In1 Mg1 Sc3 (001) in Cmcm, film thickness 4.6 Å | r2SCAN | vacuum work function: 3.61 eV
ordered Sn0.125Ge0.625Si0.25 in Pm, neutral Si on the Sn site (SiSn), 32-site supercell | TPSS (remark: doubtful: the k-points may have missed a band edge, or a crossing of bands) | calculated E_LUMO − E_HOMO: 0.086 eV
D022 VPt3, Au-for-Pt substitution (Au_{Pt}) (site 1 of 2), 1 out of 24 | LDA (remark: doubtful: it includes the strain energy of another functional's geometry) | ΔE_sub: 0.61 eV
Mn3 P1, (001)-oriented slab, ca. 9 Å thick | PBEsol (remark: not the ground state; doubtful) | vacuum work function: 4.48 eV
chromium(III) phosphide (CrP) in C2/c | r2SCAN | density of electronic states g(E) within roughly 0.4 eV on either side of the Fermi level: 0.765 states/eV per atom
Co1 Cu1 S2, (11-20)-oriented slab, slab thickness of about 12 Å, surface indexed in the ordered cell | HSEsol | CBM depth below vacuum: 4.95 eV
As1 Ga2 Ti6 in P-62m | MACE-MPA-0 (machine-learned potential) | c44: 74.91 GPa | νH: 0.308
Cd1 Na1 Sb1 in P4/nmm, Cu-for-Cd substitution (CuCd), 1 out of 8 | HSE06 | calculated widest gap in the density of states around EF: 0.746 eV | calculated E_LUMO − E_HOMO: 0.000 eV
ZrSiS4 in P2/m | r²SCAN+D3(BJ) | incompressibility: 39 GPa
C2 Hf2 N1 Zr1 (11-20) in P-3m1, film thickness 8.1 Å | r2SCAN | mean NN distance: 2.204 Å | vertical distance between the film's topmost and bottommost nuclei: 6.491 Å | closest atom–atom distance: 2.154 Å
As1 Ba1 Nb1 in P4/nmm | PBEsol | density of electronic states g(E) within roughly 0.4 eV on either side of the Fermi level: 0.493 states/eV per atom
Mn2 Si1 Y1 (11-20) in R3m, film thickness 7.7 Å | PBEsol (remark: doubtful) | vacuum work function: 4.05 eV
Ag1 As1 Na2 S4 (100) in I-4, film thickness 3.5 Å | r2SCAN | calculated minimum direct band gap: 2.585 eV
B1 Co1 Rh1 Zn1 in P2_1 | PET-OMat-S (machine-learned potential) | volume: 11.3 A^3/atom
Cu1 In3 Pd4 in P4/mmm, Pt-for-Pd substitution (PtPd) (8-fold site), 1 out of 16 | PBEsol | ΔE_sub: 0.24 eV
Fe1 Ni1 Pt2, (100)-oriented slab, about 9 Å thick, with manganese in place of the outermost iron | PBEsol | vacuum work function: 4.96 eV
Ag1 La3 Pd2 in R-3c, neutral La on the Ag site (LaAg), 24-site supercell | r2SCAN | maximum atomic displacement in the host lattice: 0.470 Å
CaRhGa3 in I4mm, (100) surface, 10.5 Å film | optB88-vdW (remark: doubtful: it includes the strain energy of another functional's geometry) | surface energy per unit area: 1.03 J/m²
Ba2 O1 (100) in P4/nmm, film thickness 10.1 Å | PBEsol | surface energy per unit area: 0.27 J/m²
MgSc6Sn in P-6m2 | HSE06 | calculated band gap Eg: 0.00 eV
Al1 Au1 Ti1 in I4mm, Pb-for-Al substitution (PbAl), 1 out of 9 | OFR2 | density of electronic states g(E) within roughly 0.4 eV on either side of the Fermi level: 0.584 states/eV per atom
Ag3 Au4 Pd1 in I4/mmm | r2SCAN | formation energy: -0.10 eV per atom
Se4 Ta2 Te2 W1 in P3m1, As-for-Se substitution (AsSe) (site 2 of 4), 1 out of 16 | r²SCAN+rVV10 (remark: doubtful: the cell's symmetry or starting geometry may have kept it from a lower structure) | density of electronic states g(E) within roughly 0.4 eV on either side of the Fermi level: 0.541 states/eV per atom
Fe3 Ir1 (0001) in R-3m, film thickness 5.1 Å | HSE06 | density of electronic states g(E) within roughly 0.2 eV on either side of the Fermi level: 0.414 states/eV per atom | spin polarization near the Fermi level: -17.03 % | largest single-site spin moment (m_max): 3.256 Bohr magnetons
Mg3Sn5O8 in Pm | GW (G0W0@r²SCAN) | calculated widest gap in the density of states around EF: 1.442 eV | calculated E_LUMO − E_HOMO: 1.442 eV
Nb2AlC MAX phase in P63/mmc | mBEEF | density of electronic states g(E) within roughly 0.4 eV on either side of the Fermi level: 0.362 states/eV per atom
Ag1 F6 Na1 in R-3, Mg-for-Na substitution (MgNa), 1 out of 4 | WC (remark: doubtful: it includes the strain energy of another functional's geometry) | ΔE_sub: -3.41 eV
Nb8 Pd1, (001)-oriented slab, ≈14-Å-thick layer, film plane {110} in the underlying cubic frame, outermost Nb exchanged for Zr | LDA | vacuum work function: 4.54 eV
Au1 Se4 Y5 in I4/m, Zr-for-Y substitution (ZrY) (next to 2 Au and 4 Se), 1 out of 20 | PBEsol | density of electronic states g(E) within roughly 0.4 eV on either side of the Fermi level: 0.422 states/eV per atom
Co2 Hf1 Sc1 in P4/mmm | PBEsol | volume: 15.0 A^3/atom
LaRuNAs in P4/nmm | PBEsol | volume: 16.9 A^3/atom
Co1 Ga5 Rh4 in P4/mmm | PET-OMat-S (machine-learned potential) | isotropic shear modulus μ (Hill approximation): 60.09 GPa | E_Hill: 161.5 GPa | c11: 235.1 GPa | c12: 140.1 GPa | c13: 140.7 GPa | c33: 238.1 GPa